Crystal & Symmetry & System & Theory & Remark & Result \\
\hline
Hf₂CrZn & P4/mmm, tetragonal & - & MACE-MPA-0 (machine-learned potential) & without LO-TO splitting & highest phonon wavenumber at q = 0 (without LO–TO splitting) 192 cm⁻¹ \\
Ag₂CuF₄ & Cmce, orthorhombic & +1% biaxial strain in (001), no Poisson relaxation & r2SCAN & - & computed band-gap energy 1.26 eV \\
Pt₄GeSe₅ & R3̄m, rhombohedral & - & PBEsol & doubtful & density of states within about 0.2 eV of the Fermi energy 0.442 states/eV per atom \\
LuRuZn₄ & F4̄3m, cubic & - & PBEsol & - & density of states within about 0.2 eV of the Fermi energy 0.612 states/eV per atom \\
Ca₄Fe₄P₄CN₃ & I4mm, tetragonal & - & HSE06 & doubtful: it includes the strain energy of another functional's geometry & E_form -0.50 eV per atom \\
MgCd₂Te₃ & Cc, monoclinic & - & PBEsol & - & E_form -0.52 eV per atom \\
plutonium(III) fluoride & P6₃/mmc, hexagonal & - & PBEsol & - & magnetic moment 1.25 Bohr magnetons per atom \\
AlMoCo₁₀ & R3̄, rhombohedral & - & SevenNet-l3i5 (machine-learned potential) & without LO-TO splitting & highest phonon wavenumber at q = 0 (without LO–TO splitting) 343 cm⁻¹ \\